Task: estimate the MACE-MPA-0+D3(BJ) (machine-learned potential) result for Mg4Pb2SSe5 (C2/m).
Answer: bulk modulus 62 GPa

Task: estimate the PET-OMat-S (machine-learned potential) result for Y2TiRh3 (P4/mmm).
Answer: bulk modulus 128 GPa

Q: What does GGA-PBEsol give for BaHfO8P2 (P-3m1)?
A: The bulk modulus is 72 GPa.

Q: What does rVV10 give for S5SeSn3 (R3)?
A: The bulk modulus is 36 GPa.

Q: What does SevenNet-l3i5 (machine-learned potential) give for ILa2O4Tm (P4/mmm)?
A: The bulk modulus is 67 GPa.

Q: What does GGA-PBEsol give for Sc3InBi2O4 (Amm2)?
A: The bulk modulus is 70 GPa.

Q: What does GGA-PBEsol give for BaBiLi (P-6m2)?
A: The bulk modulus is 29 GPa.

Q: What does PET-OMat-S (machine-learned potential) give for Be3CdTe6Zn2 (P3m1)?
A: The bulk modulus is 46 GPa.

Q: What does GGA-PBEsol give for HfNa2S3SeZn (Cm)?
A: The bulk modulus is 31 GPa.

Task: estimate the MACE-MPA-0 (machine-learned potential) result for InLaNa2Te4 (P2/m).
Answer: bulk modulus 20 GPa

Task: estimate the PET-OMat-S (machine-learned potential) result for CuRhTa2 (P4/mmm).
Answer: bulk modulus 190 GPa

Task: estimate the GGA-PBEsol result for AsNiSc2 (Amm2).
Answer: bulk modulus 112 GPa